When NW (phase not stated) is measured, the formation enthalpy is -24 kJ/mol. With DFT (PBE), we obtain for hexagonal NW in P6$_{3}$mc an E$_{form}$ of -0.09 eV per atom. With PW91, we obtain for ScAlIn2O6 in R3 an E$_{form}$ of -2.44 eV per atom.